Calculated properties

Formula  System  Functional  Remark  E_B, positive when bound, relative to interstitial F 4.9 Å deep in amorphous SiO2, E_F = E_VBM of amorphous ZrO2 [eV]  E_b (positive if bound) vs. interstitial F 4.9 Å into amorphous SiO2, E_F at mid-gap of amorphous ZrO2 [eV]
an O vacancy with added F near the interface of amorphous ZrO2 on amorphous SiO2  0.3 Å into the amorphous ZrO2 from interface 1  r2SCAN  one site in one model; a lower structure may be missing; not checked against measurements  3.42  3.42